Computed values

Task: estimate the B1WC result for 1T-hafnium diselenide (+1.5% uniaxial strain parallel to [1-100]).
Answer: calculated Eg 1.23 eV
Measurements on unstrained HfSe2 (P-3m1) find a band gap of 1.13 eV.